First-principles data

Q: What does DFT (PBEsol) give for a (010) surface slab of W2MoVO8 (approximately 10 Å thick, indexed in the unit cell of the ordered structure) (remark: doubtful)?
A: The magnetization M is 0.01 μB per atom.

Task: estimate the DFT (r2SCAN) result for a neutral vacant Ta site (Vac_{Ta}) (site 4 of 5) in Zr3Ta5C8 [Cm, No. 8] (supercell of 48 atoms).
Answer: DOS within ~0.4 eV of EF 0.245 states/eV per atom

Task: estimate the TM result for a neutral vacant O site (Vac_{O}) in CaRh3O4 [Pm-3n, No. 223] (pure-element reservoirs, 32-atom supercell) (remark: doubtful: it includes the strain energy of another functional's geometry).
Answer: formation energy 3.20 eV

Task: estimate the hybrid DFT (HSE06) result for Au at the Pd position (Au_{Pd}) in PdCuAl2 [Fm-3m, No. 225] (1/8 substitution).
Answer: ΔE_sub 1.60 eV

Q: What does DFT (PBEsol) give for a (100) surface slab of LaBi3 (approximately 9 Å in thickness, {110}-oriented in the parent tetragonal frame, antimony in place of the outermost bismuth)?
A: The work function φ is 3.66 eV.

Task: estimate the hybrid DFT (HSE06) result for La2CoSi [R3m, No. 160] (remark: doubtful: it includes the strain energy of another functional's geometry).
Answer: ΔHf -0.36 eV atom⁻¹

Q: What does DFT (LDA) give for a (100)-oriented RhCo surface [I4_1/amd, No. 141] (film 7.2 angstroms in thickness)?
A: The work function φ is 4.95 eV.

Task: estimate the hybrid DFT (HSE06) result for Se at the As position (Se_{As}) in Ag2ZnAsS4 [I-4, No. 82] (1/4 substitution) (remark: doubtful: the cells may differ in a second way, such as a distortion that only some of them made, so their differences needn't come from the stated change).
Answer: DOS within ~0.4 eV of EF 0.144 states/eV per atom